First-principles data

optB88-vdW//r2SCAN+rVV10 predicts that the reaction HfI4 → HfI4* (between the inhibitors) at a full inhibitor layer of bis(dimethylamino)dimethylsilane (bound by SiMe2(NMe2)2 → SiC6H17N2* + ½ H2; 1.9 per nm²) on bare (0001) face of ruthenium (1.57 nm² cell) (remark: not checked against measurements; the inhibitors move aside, over an unknown barrier) has a ΔE_r for forming the adsorbed products from the non-interacting reactants of -2.10 eV.
r2SCAN+rVV10//rev-vdW-DF2 predicts that the bond-breaking step NH3* → NH2* + hydrogen adatom on molybdenum (110) with a preadsorbed (CH3)3CN density of 2.9 nm⁻² (1.75 nm² cell) (remark: not checked against measurements) has an energy of reaction with all species adsorbed separately of -1.06 eV.